Calculations on conduction electrons in chalcopyrite CuAlSe2 (I-42d) with HSE06+SOC yield a highest power factor normalised by the relaxation time at 600 K with a Seebeck coefficient of magnitude no less than 100 microvolts per K of 4.4 ×10¹⁰ W/(m K² s) and a highest power factor normalised by the relaxation time at 900 K with a Seebeck coefficient of magnitude no less than 100 microvolts per K of 9.4 ×10¹⁰ W/(m K² s).